DFT results

- TiNbB2 (No. 38), (010) slab, 6.5 Å thick: r2SCAN+rVV10+SOC (remark: doubtful: it includes the strain energy of another functional's geometry) surface formation energy 3.99 J/m^2